When substitutional Ti on the Ge site in quartz-type germanium dioxide (charge +1, spin 1/2, about C1 symmetry, nucleus: Ge with 4 O at 1.73 to 1.75 Å, 3.64 Å from the atom with the most spin) is calculated with HSE06 (remark: a lower, rearranged state exists), the ⁷³Ge quadrupolar coupling constant is -17.4 MHz, the ηQ is 0.34, the spin density integrated over the atom's Voronoi cell is -0.001 electrons and the p-projected spin magnetization within the atom's PAW sphere is -0.001 electrons.